reaction CF₃NF₂(g) + e⁻ → NF₂CF₂⁺(g) + F(g) + 2e⁻, parent molecule: pentafluoromethylamine | ωB97M-V//ωB97X-D3(BJ) | reaction threshold energy from thermochemistry at 0 K 14.03 eV